First-principles data

subsurface boron occupying an interstitial position in Ru(0001), 1.7 B/nm², most stable site at depth ≤ 2.15 Å
functional: rev-vdW-DF2
height of B above the clean surface's top atoms: -0.56 Å
distance from B to the nearest Ru: 1.94 Å
Bader charge of B: 0.18 e

extra rhodium atom in organosilicate glass (SiCOH) in which every Si bears one methyl group, charge state 0, averaged over cells
functional: DFT-r2SCAN
remark: not checked against measurements; the glass is a bond-switching model
barrier to migrate 10 Å from its lowest site: 1.34 eV